Computed values

According to DFT (r2SCAN), the (100) orthorhombic Y₄Pt₉Al₂₄ surface (Amm2) has a specific surface energy of 1.38 J m⁻².

At the DFT (r2SCAN) level, H in an interstitial position in tetragonal TiCoGa₅ (I4/mmm) shows a H–host binding energy for a single guest atom of -0.36 eV, a V(host + one H atom) − V(host) of 2.5 Å^3 and a net cell magnetic moment change ΔM for one added H atom of 0.00 μ_B.

According to r2SCAN+rVV10, trigonal TlPa₃O₈ (P-3m1) has a calculated band gap Eg of 1.82 eV.

At the DFT (r2SCAN) level, the (01-12) rhombohedral KTiO(OH)₃ surface (R3) (remark: may be polar) shows a specific surface energy of 0.55 J m⁻².